Computed values

1. H4SnN2F2 in No. 12, +1.5% shear strain between [001] and [010]: MACE-MPA-0+D3(BJ) (machine-learned potential) energy relative to the unstrained cell -0.027 meV/atom, shear stress -0.054 GPa